Computed values

DFT (PBEsol) predicts that GaInSc2O6 [R3, rhombohedral] (ordering with R3 symmetry, 12% of pairs unlike) (remark: doubtful: it includes the strain energy of another functional's geometry) has an energy relative to the R3 ordering with 100% unlike pairs of -10.56 meV per atom. SevenNet-0+D3(BJ) (machine-learned potential) gives ZrBi2PbO6 [R3, rhombohedral] (ordering with R3 symmetry, 80% of pairs unlike) an energy relative to the R3 ordering with 100% unlike pairs of 8.885 meV per atom.